Formula  Case  Method  Remark  ΔE_seg(Ca) relative to the middle of the film, < 0 if favorable [eV per Ca]
substrate-free ZrO2 film 6 cation layers thick, cut parallel to the (-111) plane of the monoclinic P21/c crystal  1 substitutional Ca (surface-layer Zr site) and 1 V_O per 44 Å² supercell, clean slab  r²SCAN on r²SCAN+rVV10 geometries  the same calculation in r2SCAN+rVV10 missed its lab check  -1.966